Q: What does DFT-HSE06 give for Fe₂Al₉Si₄O₂₄ in No. 12?
A: The computed energy gap is 0.7 eV.

Task: estimate the DFT-HSE06 result for BiPaTe4 in P2/m.
Answer: computed energy gap 1.4 eV